First-principles data

Within LAK on r2SCAN geometries, an O atom (bonded to 2 Ga and 2 Zn; to 2 Ga and 1 Zn without the defect; 2.81 Å from the defect) at an O vacancy (charge +2; the missing O was bonded to 4 Zn; nearest metals Zn at 1.8 Å, Zn at 2.1 Å, Zn at 2.4 Å, Zn at 2.5 Å and Ga at 3.0 Å) in amorphous gallium zinc oxide with an atomic Ga:Zn ratio of 1:1 (remark: such values missed their lab check; a learned potential made the glass) is found to have a ¹⁷O quadrupolar coupling constant C_Q of 4.08 MHz. An O atom (bonded to 1 In and 2 Ga; 3.65 Å from the defect) at an O vacancy (charge +2; the missing O was bonded to 1 In and 2 Ga; nearest metals Ga at 1.8 Å, In at 2.1 Å, Ga at 2.6 Å, Ga at 3.2 Å and In at 3.3 Å) in amorphous indium gallium oxide with an atomic In:Ga ratio of 1:2 was studied in LAK on r2SCAN geometries (remark: such values missed their lab check; a learned potential made the glass; includes a lasting rearrangement of the glass), where its ¹⁷O quadrupolar coupling constant C_Q equals 4.77 MHz. Within r2SCAN with semicore states, an O atom (bonded to 3 In and 1 Zn at 2.04 to 2.22 Å) in amorphous indium gallium zinc oxide with an atomic ratio of In:Ga:Zn = 3:2:1 (quenched, defect-free, sample ID 7) (remark: such values missed their lab check; a learned potential made the glass) is found to have a ¹⁷O quadrupolar coupling constant C_Q of 3.47 MHz. An O atom (bonded to 3 Ga; 1.68 Å from the defect) at interstitial H (charge +1; as a hydroxyl; nearest metals Ga at 2.3 Å, Ga at 2.4 Å, Ga at 2.7 Å, Ga at 2.9 Å and Ga at 3.0 Å) in amorphous gallium zinc oxide with an atomic Ga:Zn ratio of 5:1 was studied in LAK on r2SCAN geometries (remark: such values missed their lab check; a learned potential made the glass), where its ¹⁷O quadrupolar coupling constant C_Q equals 3.63 MHz. An O atom (bonded to 2 In and 2 Ga; 3.54 Å from the defect) at an O vacancy holding one H (charge -1; as H on metal; the missing O was bonded to 1 In, 1 Ga and 2 Zn; nearest metals Zn at 1.8 Å, Zn at 1.9 Å, Ga at 2.1 Å, In at 2.4 Å and In at 3.4 Å) in amorphous In-Ga-Zn oxide (In:Ga:Zn = 2:3:1) was studied in HSE06 on r2SCAN geometries (remark: such values missed their lab check; a learned potential made the glass; metals trap two of the electrons, and in HSE06 such forms are almost never as stable as charge +1), where its ¹⁷O quadrupolar coupling constant C_Q equals 3.03 MHz. Within HSE06 on r2SCAN geometries, an O atom (bonded to 2 Ga and 2 Zn; 3.71 Å from the defect) at interstitial H (charge +1; as a hydroxyl; nearest metals Zn at 2.3 Å, Ga at 2.4 Å, Zn at 2.5 Å, Ga at 2.7 Å and Ga at 3.2 Å) in amorphous Ga-Zn oxide (Ga:Zn = 2:1) (remark: such values missed their lab check; a learned potential made the glass; includes a lasting rearrangement of the glass) is found to have a ¹⁷O quadrupolar coupling constant C_Q of 3.15 MHz. An O atom (bonded to 3 In and 1 Ga; 2.75 Å from the defect) at interstitial H (charge -1; as a hydroxyl; nearest metals Ga at 2.5 Å, In at 2.7 Å, In at 2.9 Å, In at 2.9 Å and In at 2.9 Å) in amorphous indium gallium zinc oxide with an atomic ratio of In:Ga:Zn = 10:1:1 was studied in HSE06 on r2SCAN geometries (remark: such values missed their lab check; a learned potential made the glass; metals trap two of the electrons, and in HSE06 such forms are almost never as stable as charge +1; the sign means little, as η is near 1), where its ¹⁷O quadrupolar coupling constant C_Q equals -2.58 MHz. Within r2SCAN with semicore states, an O atom (bonded to 2 Ga and 1 Zn at 1.87 to 1.90 Å) in amorphous indium gallium zinc oxide with an atomic ratio of In:Ga:Zn = 1:4:1 (quenched, defect-free, sample ID 5) (remark: such values missed their lab check; a learned potential made the glass) is found to have a ¹⁷O quadrupolar coupling constant C_Q of 6.80 MHz. An O atom (bonded to 2 In and 1 Ga; 3.96 Å from the defect) at an O vacancy (charge 0; the missing O was bonded to 2 In and 1 Ga; nearest metals In at 1.7 Å, In at 1.9 Å, Ga at 2.0 Å, In at 3.6 Å and In at 3.8 Å) in amorphous indium gallium oxide with an atomic In:Ga ratio of 2:1 was studied in LAK on r2SCAN geometries (remark: such values missed their lab check; a learned potential made the glass), where its ¹⁷O quadrupolar coupling constant C_Q equals 4.62 MHz. Within r2SCAN, an O atom (bonded to 3 Ga; 2.63 Å from the defect) at an O vacancy holding one H (charge +1; as H on metal; the missing O was bonded to 3 Ga; nearest metals Ga at 1.7 Å, Ga at 2.1 Å, Ga at 2.2 Å, Ga at 3.4 Å and Ga at 3.6 Å) in amorphous indium gallium oxide with an atomic In:Ga ratio of 1:5 (remark: such values missed their lab check; a learned potential made the glass; the structure isn't a minimum in HSE06) is found to have a ¹⁷O quadrupolar coupling constant C_Q of 5.73 MHz and an asymmetry parameter of the nuclear quadrupole interaction of 0.32. An O atom (bonded to 3 In and 1 Zn at 1.90 to 2.40 Å) in amorphous In-Zn oxide (In:Zn = 2:1) (defect-free, quenched sample 7) was studied in LAK on r2SCAN geometries (remark: such values missed their lab check; a learned potential made the glass), where its ¹⁷O quadrupolar coupling constant C_Q equals 0.83 MHz. An O atom (bonded to 3 In and 1 Ga; 3.42 Å from the defect) at interstitial H (charge -1; as a hydroxyl; nearest metals In at 2.4 Å, Ga at 2.4 Å, Ga at 2.5 Å, Ga at 2.8 Å and Ga at 3.1 Å) in amorphous indium gallium oxide with an atomic In:Ga ratio of 1:1 was studied in r2SCAN (remark: such values missed their lab check; a learned potential made the glass; it may ionize in a larger cell; metals trap two of the electrons, and in HSE06 such forms are almost never as stable as charge +1), where its ¹⁷O quadrupolar coupling constant C_Q equals 3.17 MHz and its asymmetry parameter of the nuclear quadrupole interaction equals 0.52. An O atom (bonded to 3 In and 1 Zn; 3.41 Å from the defect) at interstitial H (charge -1; as a hydroxyl; nearest metals In at 2.6 Å, In at 2.6 Å, In at 2.7 Å, Zn at 2.9 Å and In at 2.9 Å) in amorphous indium zinc oxide with an atomic In:Zn ratio of 5:1 was studied in r2SCAN (remark: such values missed their lab check; a learned potential made the glass; it may ionize in a larger cell; metals trap two of the electrons, and in HSE06 such forms are almost never as stable as charge +1; includes a lasting rearrangement of the glass), where its ¹⁷O quadrupolar coupling constant C_Q equals 2.95 MHz and its asymmetry parameter of the nuclear quadrupole interaction equals 0.38. An O atom (bonded to 2 In and 1 Ga; 2.73 Å from the defect) at an O vacancy with one H 2.7 Å away (charge -1; as H on metal; the missing O was bonded to 4 In; the metals nearest to the vacant site are In at 1.9 Å, In at 2.3 Å, In at 2.6 Å, In at 2.7 Å and In at 2.8 Å) in amorphous In-Ga-Zn oxide (In:Ga:Zn = 3:1:1) was studied in LAK on r2SCAN geometries (remark: such values missed their lab check; a learned potential made the glass; it may ionize in a larger cell; metals trap two of the electrons, and in HSE06 such forms are almost never as stable as charge +1), where its ¹⁷O quadrupolar coupling constant C_Q equals 5.05 MHz.